{"formula": "Hf6AuSn", "sg": "Pm-3", "xc": "PBEsol", "formation energy from the elements [eV atom⁻¹]": -0.31}
{"formula": "tetragonal Sc6AlSn", "sg": "P4/mmm, #123", "xc": "PBEsol", "min. optical phonon freq. at Γ (imag. as negative) [cm^-1]": 103.2, "basal-plane resistivity due to electron-phonon scattering at 300 K [μΩ·cm]": 77.82, "300 K lattice-scattering resistivity along c [μΩ·cm]": 77.68, "electron-phonon coupling parameter": 0.912, "electron mean free path at 300 K [nm]": 2.002}
{"formula": "TiAl3-type VPt3", "case": "uniaxial strain ε = +0.75% along [110]", "xc": "r2SCAN", "lattice parameter a [Å]": 3.875, "c-axis length [Å]": 7.875, "density [g/cm³]": 17.87, "average nearest-neighbor distance ⟨dNN⟩ [Å]": 2.730, "min. V–1NN distance [Å]": 2.730, "maximum first-shell bond length around vanadium [Å]": 2.762, "experiment": "unstrained VPt3 (TiAl3 type (DO22), I4/mmm): a = 3.86 Å"}
{"formula": "trigonal HfWSe2Te2", "sg": "P3m1, #156", "case": "in the unit cell of VWSe2Te2", "xc": "HISS", "calculated band gap [eV]": 0.00}
{"formula": "monoclinic RuGe2", "sg": "C2/m, #12", "case": "under 20 GPa", "xc": "HSE06", "min. optical phonon freq. at Γ (imag. as negative) [cm^-1]": 149.5}
{"formula": "Ca2Ag3Sn", "sg": "R-3m", "xc": "HISS+SOC", "DOS within ~0.2 eV of EF [states/eV per atom]": 0.371}
{"formula": "monoclinic SnO2", "sg": "C2/m, #12", "xc": "r2SCAN50", "calculated lowest direct band-gap energy E_dir [eV]": 6.679, "experiment": "SnO2 (tetragonal, P42/mnm): band gap = 3.54 eV (300 K)"}
{"formula": "tetragonal Ti2Ni", "sg": "I4/mcm, #140", "case": "in the unit cell of Hf2Ni", "xc": "r2SCAN", "DOS within ~0.2 eV of EF [states/eV per atom]": 1.744}
{"formula": "tetragonal LaRuCuB2", "sg": "I-4m2, #119", "xc": "PET-OMat-S (machine-learned potential)", "volume [Å3/atom]": 14.7}
{"formula": "cubic Ru", "sg": "Pm-3n, #223", "xc": "HSE06", "min. optical phonon freq. at Γ (imag. as negative) [cm^-1]": 59.56}
{"formula": "cubic MnFeAl2", "sg": "Fm-3m, #225", "xc": "HSE06", "DOS within ~0.2 eV of EF [states/eV per atom]": 0.268, "spin polarization around the Fermi energy [%]": -47.78, "largest local magnetic moment (spin contribution) [μB]": 3.911}
{"formula": "tetragonal In2Ag2SnSb", "sg": "P4mm, #99", "xc": "MACE-MPA-0 (machine-learned potential)", "C11 [GPa]": 57.23, "C12 [GPa]": 35.27, "C13 [GPa]": 39.89, "C33 [GPa]": 57.84, "C44 [GPa]": 0.06}